Crystal; Symmetry; Case; Theory; Result
As5 Ga1 In4; I-4, no. 82; -; DFT (PBEsol); "Hill shear modulus 28.74 GPa; Young's modulus (Voigt–Reuss–Hill average) 73.99 GPa; elastic modulus C11 90.02 GPa; elastic modulus C12 38.35 GPa; elastic modulus C13 45.26 GPa; elastic modulus C33 83.62 GPa"
Ge12 Pb1 Sn3; P3m1, no. 156; -; MACE-MPA-0 (machine-learned potential); "Hill shear modulus 26.27 GPa; Young's modulus (Voigt–Reuss–Hill average) 68.38 GPa; elastic modulus C11 92.85 GPa; elastic modulus C12 42.71 GPa; elastic modulus C13 34.11 GPa; elastic modulus C33 109.5 GPa"
Al3 Cu2 Hf1 Ni1 Sc2; Amm2, no. 38; -; PET-OMat-S (machine-learned potential); "Hill shear modulus 46.33 GPa; Young's modulus (Voigt–Reuss–Hill average) 121.4 GPa; Poisson's ratio (Hill) 0.311; longitudinal acoustic velocity (polycrystalline average) 5.278 km/s; S-wave velocity of the polycrystalline material 2.767 km/s; Debye temperature ΘD from the average sound velocity 363.3 K"
Hf2 O8 Ti1 W1; C222, no. 21; -; PET-OMat-S (machine-learned potential); "Hill shear modulus 44.19 GPa; Young's modulus (Voigt–Reuss–Hill average) 122.7 GPa; Poisson's ratio (Hill) 0.388; longitudinal acoustic velocity (polycrystalline average) 5.726 km/s; S-wave velocity of the polycrystalline material 2.450 km/s; Debye temperature ΘD from the average sound velocity 346.4 K"
Ag5 Cu5 Sn2; Pmmm, no. 47; -; SevenNet-0 (machine-learned potential); "Hill shear modulus 15.52 GPa; Young's modulus (Voigt–Reuss–Hill average) 44.05 GPa; Poisson's ratio (Hill) 0.420; longitudinal acoustic velocity (polycrystalline average) 3.483 km/s; S-wave velocity of the polycrystalline material 1.296 km/s; Debye temperature ΘD from the average sound velocity 172.4 K"
Al1 Ge2 Pd7; I4/mmm, no. 139; -; PET-OMat-S (machine-learned potential); "Hill shear modulus 51.22 GPa; Young's modulus (Voigt–Reuss–Hill average) 137.7 GPa; elastic modulus C11 200.7 GPa; elastic modulus C12 123.7 GPa; elastic modulus C13 120.8 GPa; elastic modulus C33 198.6 GPa"
Ag1 Ba1 Si6; P4/mmm, no. 123; lattice parameters set to BaAgGa6 values; PET-OMat-S (machine-learned potential); "Hill shear modulus 8.26 GPa; Young's modulus (Voigt–Reuss–Hill average) 22.63 GPa; elastic modulus C11 74.98 GPa; elastic modulus C12 47.43 GPa; elastic modulus C13 25.09 GPa; elastic modulus C33 18.66 GPa"
Cd3 Mg1 S2 Se2; R3m, no. 160; -; PET-MAD-S 1.6 (machine-learned potential); "Hill shear modulus 35.29 GPa; Young's modulus (Voigt–Reuss–Hill average) 91.00 GPa; elastic modulus C11 119.0 GPa; elastic modulus C12 47.67 GPa; elastic modulus C13 48.31 GPa; elastic modulus C33 121.6 GPa"